First-principles data

According to DFT-r2SCAN, La₁₀Si₈O₃ in P6/mmm has a N_5d(EF) of La in states/(eV·La atom) of 0.72, a N_4f(EF) of La in states/(eV·La atom) of 0.087, a N_3p(EF) of Si in states/(eV·Si atom) of 0.20 and a N_2p(EF) of O in states/(eV·O atom) of 0.026. At the r²SCAN shifted to the HSE06 gap level, Fr₃PdF₅ in P4/mbm shows a refractive index at 589 nm (E ⊥ c) of 1.61 and a refractive index nc at 589 nm of 1.63. According to DFT-r2SCAN, CaLaFe₂Ge₄ in P1 has a largest magnetic moment from the spin density integrated over an atomic sphere of 2.43 μ_B. At the r²SCAN+rVV10 level, NbPS₆ in I4₁/acd shows a mean Bader effective charge QB of Nb of 1.96 e, a mean Bader effective charge QB of P of 1.65 e and a mean Bader effective charge QB of S of -0.60 e. According to r²SCAN+rVV10, LaSb in P4/mmm has a DOS(EF) (with SOC) of 0.34 per eV per atom. At the DFT-r2SCAN level, CsBiZnF₆ in P3̄1c shows an effective mass of electrons of 1.10 m_e. At the DFT-r2SCAN level, ScPd₂In₂ in P3̄m1 shows a CIE 1976 lightness of 76, a redness (a*) of 2, a yellowness (b*) of 2 and a CIELAB chroma C* of 3. According to DFT-r2SCAN, GdAg₂InO₄ in P3̄m1 has an average spin moment per Gd atom including induced moments of 7 μ_B.